According to DFT (PBEsol), LiLuTe2 (P3m1) has a hole mass (harmonic mean over directions) of 0.294 m_e, a shear modulus (Hill average) of 8.72 GPa, a Young's modulus (Hill average) of 24.00 GPa, an elastic constant C11 of 64.69 GPa and an elastic constant C12 of 20.51 GPa. According to SCAN, ordered Sc0.5In0.5N (P2/m, No. 10) has a hole mass (harmonic mean over directions) of 0.614 m_e. According to HSE06 hybrid DFT, In2MnMgF6 (Fm-3m, No. 225) has a hole mass (harmonic mean over directions) of 1.465 m_e and a largest spin moment on one atom of 4.497 μB. According to DFT (PBEsol), InBPSb (R3m, No. 160) has a hole mass (harmonic mean over directions) of 0.154 m_e, a shear modulus (Hill average) of 46.49 GPa, a Young's modulus (Hill average) of 116.1 GPa, an elastic constant C11 of 142.0 GPa and an elastic constant C12 of 40.98 GPa. At the r2SCAN meta-GGA level, Sr2Mg4BiSb3 (Amm2) (remark: doubtful) shows a hole mass (harmonic mean over directions) of 0.327 m_e. According to DFT-LDA, Cs4SSe (R-3m) (remark: doubtful) has a hole mass (harmonic mean over directions) of 2.049 m_e. According to OFR2, InAl2P2Sb (Cm, No. 8) has a hole mass (harmonic mean over directions) of 0.217 m_e. At the rVV10 level, Te4SbAs3I4 (Cm, No. 8) shows a hole mass (harmonic mean over directions) of 0.497 m_e, a shear modulus (Hill average) of 10.43 GPa, a Young's modulus (Hill average) of 27.13 GPa, a highest zone-centre vibration of the computed cell of 188.9 cm⁻¹, an energy of mixing from TeAsI and TeSbI in the P21/m structure of 3.418 meV/atom and a Poisson's ratio (Hill average) of 0.301. At the MS-PBEl level, BaSr3H4As4 (Imm2, No. 44) shows a hole mass (harmonic mean over directions) of 0.545 m_e. According to optB86b-vdW, TlRbBi2S4 (C2, No. 5) has a hole mass (harmonic mean over directions) of 0.622 m_e. According to LAK, CsK2Au3Bi2 (R-3m, No. 166) has a hole mass (harmonic mean over directions) of 0.299 m_e. At the rVV10 level, IrSF (P3m1, No. 156) shows a hole mass (harmonic mean over directions) of 0.924 m_e, a shear modulus (Hill average) of 35.45 GPa, a Young's modulus (Hill average) of 89.64 GPa, an elastic constant C11 of 197.9 GPa and an elastic constant C12 of 60.43 GPa.